Calculated properties

(100) MgLaRhGe2 surface (space group I-4m2), 6.2 Å film by PBEsol -> electron work function 3.69 eV
NiAgAl3 (space group P3m1), neutral Ag-on-Ni antisite, 45-atom cell, from the pure elements by optB88-vdW (remark: doubtful: it includes the strain energy of another functional's geometry) -> ΔEf 1.97 eV
Al2GeO5 (space group Cmcm), (001) surface, 14.2 Å film by WC -> electron affinity (EA) 4.56 eV
YNi2Sb2, (100)-oriented film, about 9 Å thick (on the ordered crystal's own axes), with Cu for the outermost Ni by HSEsol -> electron work function 4.39 eV
(11-20) CdZn4SeTe4 surface (space group R3m), 8.6 Å film by PBEsol+D3(BJ) -> calculated minimum direct energy gap 1.575 eV
AlGaTe5 (space group P1) by PET-OMAD-S+D3(BJ) (machine-learned potential) -> mixing energy relative to Al2Te5 and Ga2Te5 in the C2/m structure 1.484 meV per atom
(110) GaAlNAs surface (space group P2221), 3.6 Å film by r²SCAN -> E_vac − E_VBM 5.75 eV
ZrPdSi (space group Pnma), In on the Pd site (In_Pd), 1 in 8 by r²SCAN -> lattice parameter a 6.651 Å, b-axis lattice constant 3.926 Å, unit-cell edge length c 7.680 Å, average distance from the dopant site to its 12 nearest neighbors 2.909 Å, relative change in volume per atom 1.830 %
(001) Ni3Ge surface (space group Pmmn), 8.6 Å film by PBEsol -> calculated bandgap 0.00 eV
Hf4S3Se5 (space group Pm), P substituting for Se (site 2 of 5), 1 in 10 by r2SCAN+D3(BJ) -> lattice parameter a 6.392 Å, b-axis lattice constant 3.691 Å, unit-cell edge length c 11.99 Å, average distance from the dopant site to its 3 nearest neighbors 2.536 Å, relative change in volume per atom -2.024 %
(111) AuGa2 surface (space group Fm-3m), 7.0 Å film by PBEsol -> surface energy γ 0.78 J m⁻²
(110) CrMn2Ni surface (space group P4/mmm), 6.1 Å film by PBEsol (remark: doubtful) -> surface energy γ 2.40 J m⁻²
SrCa5Se6 (space group C2/m), (010) surface, 18.9 Å film by r²SCAN -> electron affinity (EA) 2.51 eV
SnGe3C (space group Cm) by r²SCAN -> electronic DOS in a window of about ±0.4 eV centered on the Fermi energy 0.115 states/eV per atom
Ba2TiNbO6 (space group Fm-3m), neutral Nb vacancy (V_Nb), 40-atom cell by r²SCAN -> electronic DOS in a window of about ±0.4 eV centered on the Fermi energy 0.214 states/eV per atom
(10-10) SrSiV2O8 surface (space group P-3), 13.8 Å film by WC -> E_vac − E_VBM 8.13 eV
Ga5Al7 (space group C2/m), neutral antisite Ga on the Al sublattice (Ga_Al) (next to 7 Al and 5 Ga), 36-atom cell by r²SCAN -> electronic DOS in a window of about ±0.4 eV centered on the Fermi energy 0.401 states/eV per atom
InGa4AlSb6 (space group Cm) by HSE06 -> volume 29.9 A^3/atom
Sr3Cu2O7 (space group I4/mmm), Ba on the Sr site (Ba_Sr) (9-fold site), 1 in 12 by TM (remark: doubtful: it includes the strain energy of another functional's geometry) -> ΔE_sub 0.31 eV
(0001) Y2Pt6Si surface (space group R-3m), 5.8 Å film by PET-OMAD-S (machine-learned potential) -> surface energy γ 0.99 J m⁻²
ordered InP0.4Sb0.6 (space group Cm), neutral P vacancy (V_P) (site 2 of 2), 40-atom cell, from the pure elements by r²SCAN (remark: doubtful) -> ΔEf 2.22 eV
YCuOSe (space group P4/nmm) by r²SCAN -> hole effective mass (harmonic mean over directions) 0.662 m_0
KGdTe4 (space group P4/nbm), (100) surface, 10.1 Å film by PBEsol -> magnetization M 1.17 μB per atom
β-zinc molybdate, Mg on the Zn site (Mg_Zn), 1 in 8 by MS-B86bl -> calculated widest band gap in the vicinity of the Fermi level 2.399 eV, calculated highest occupied to lowest unoccupied eigenvalue gap 2.399 eV; vs measured: undoped ZnMoO4 (wolframite, P2/c): band gap = 3.22 eV
MgZrGa2 (space group P4/mmm), Zn on the Ga site (Zn_Ga), 1 in 16 by PBEsol -> electronic DOS in a window of about ±0.4 eV centered on the Fermi energy 0.314 states/eV per atom
LaPtGa3 (space group I4mm), (100) surface, 10.8 Å film by r²SCAN -> average nearest-neighbor distance 2.653 Å, vertical distance between the film's topmost and bottommost nuclei 9.102 Å, shortest interatomic distance d_min 2.461 Å
(100) Rb3AuSn4 surface (space group Pmmn), 10.6 Å film by r²SCAN -> surface energy γ 0.29 J m⁻²
(110) MgTiZn2 surface (space group Fm-3m), 4.5 Å film by mBEEF -> calculated bandgap 0.00 eV
La8Zn, (110)-oriented film, about 8 Å thick ({100} on the underlying cubic axes) by PBEsol -> lattice parameter a 4.947 Å, b-axis lattice constant 15.06 Å, average nearest-neighbor distance 3.260 Å, separation of the outermost nuclei along the surface normal 4.488 Å
Cr2Ta2C3 (space group P-1), neutral Cr interstitial, 35-atom cell, from the pure elements by MACE-MPA-0 (machine-learned potential) -> ΔEf 3.76 eV
(110) Mn5FeCo4 surface (space group P4/mmm), 4.0 Å film by PBEsol+SOC -> magnetization M 2.93 μB per atom
RhPt2Zn (space group Cmmm), Fe on the Rh site (Fe_Rh), 1 in 8 by BEEF-vdW -> electronic DOS in a window of about ±0.4 eV centered on the Fermi energy 0.751 states/eV per atom, spin polarization near EF -1.52 %, net spin magnetic moment per cell 2.252 μB, largest single-site spin moment (m_max) 2.957 μB